First-principles data

[BEEF-vdW] Ti3Ca2BaF18 [Immm, #71] (remark: doubtful: it includes the strain energy of another functional's geometry): energy of mixing from BaTiF6 and CaTiF6 in the Fm-3m structure = 16.07 meV/atom